{"compound": "fcc Ir symmetric tilt Σ5 (210)/[001] GB with Si solute", "system": "solute swapped for an Ir atom 0.7 Å from the plane of the boundary, one per 0.83 nm² of boundary area", "method": "r2SCAN", "remark": "this method missed its lab check; the solute relaxes over 1 Å off that site", "segregation energy relative to a substitutional site in bulk Ir (negative = favorable segregation) [eV]": -0.32}
{"compound": "Mn at the Ir/TaN coincidence phase boundary, (111) plane of Ir against the Ta-terminated (0001) plane of WC-type TaN", "system": "solute coverage 1 atom per 1.02 nm², 16:13 coincidence cell, 13.9° rotation, TaN strained 2.7% and 2.7%", "method": "PBEsol", "remark": "not checked against measurements; an idealized interface, with no sites tried inside the TaN", "min E_seg vs. substitutional solute in bulk Ir (E_seg < 0: segregation favored) [eV]": 0.06}